DFT results

Compound & Symmetry & Case & Theory & Remark & Result \\
\hline
BaAu2S2 & I41/amd & (101) surface, ending in half a plane of Au over BaS & r2SCAN+rVV10 & - & surface formation energy 0.73 J/m^2 \\
YAP (YAlO$_{3}$) & - & Mg$_{\mathrm{Y}}$ & r2SCAN with HSE06 band edges & - & ZPL of the conduction-band-to-defect transition (initial charge state 0) 6.24 eV; Franck–Condon relaxation energy on electron trapping by the 0 charge state 1.29 eV; average phonon energy ⟨ħω⟩ for electron trapping at a defect of charge 0 61 meV; Huang–Rhys factor (lower bound) for electron capture in the 0 charge state 21.2; classical ΔE$_{b}$ for nonradiative electron capture at charge 0 4.74 eV; PL peak position for radiative electron capture by the 0 charge state 4.95 eV \\
MnIr$_{5}$ & P2/m, No. 10 & (100) facet, half a plane of Mn termination above Ir & r2SCAN & - & sphere-integrated magnetic moment of the topmost manganese atoms 4.06 Bohr magnetons \\
Ca2LaCu6 & P6/mmm & (11-21) surface, ending in 3 Cu over Ca2La & r2SCAN & - & electron work function 3.27 eV \\
CdBeS$_{2}$ & Pmc2$_{1}$, No. 26 & V$_{\mathrm{Be}}$ migration, ion charge: 2, path: the easiest & HSE06 on a learned potential's paths & - & migration barrier 1.34 eV \\
Ti5Te & Cmmm & (110) surface, ending in half a plane of Te over Ti & r2SCAN & - & azimuthally averaged tensile surface stress 1.6 N/m \\
PtOF$_{2}$ & Pca2$_{1}$, No. 29 & O$_{\mathrm{F}}$, Wyck. 4a, frac. coords. 0.16 0.73 0.17 & r2SCAN+rVV10 with HSE06 band edges & further charges may be stable & zero-phonon line for hole capture in charge state -1 1.93 eV; d$_{FC}$ (hole capture, initial charge state -1) 0.17 eV; average phonon energy ⟨ħω⟩ for hole trapping at a defect of charge -1 48 meV; lower bound on the electron–phonon coupling strength (Huang–Rhys S) for hole capture at defect charge -1 3.6; classical barrier height E$_{b}$ for nonradiative h⁺ capture at q = -1 4.46 eV; luminescence peak if a centre of charge -1 captures a hole radiatively 1.75 eV \\
Ba3InCl3F6 & P63/m & (31-40) surface, ending in 2 Cl over BaCl (out of BaClF6), 2 F (out of BaClF6), Ba, Ba, In, 2 Cl, BaClF4 (out of BaClF6), 6 F (out of BaClF6) and Ba, from the bulk band edges & HSE06 & - & electron affinity χ 1.78 eV \\
K$_{4}$W$_{2}$OCl$_{10}$ & I4/mmm, No. 139 & (114) facet, 2 Cl (out of OCl$_{4}$) termination above Cl, WCl$_{2}$, 4 K, WCl$_{2}$, Cl and OCl$_{4}$, from the bulk band edges & HSE06 & - & electron affinity χ 3.82 eV \\
Sr$_{4}$Ti$_{3}$IrO$_{12}$ & P4/m, No. 83 & (001) facet, Ti$_{2}$O$_{4}$ termination above Sr$_{2}$O$_{2}$ & r2SCAN & - & electron work function 5.32 eV \\
Ho(OH)$_{3}$ & P6$_{3}$/m, No. 176 & (10$\bar{1}$1) facet, half a plane of H termination above O, half a plane of H and O, from the bulk band edges & HSE06 & 4f levels left out & electron affinity χ 0.54 eV \\
AgGeSbO$_{5}$ & C2/c, No. 15 & Si$_{\mathrm{Sb}}$ & r2SCAN with HSE06 band edges & further charges may be stable & number of singly occupied orbitals in the 0 charge state 1; number of singly occupied orbitals in the -1 charge state 0.00 \\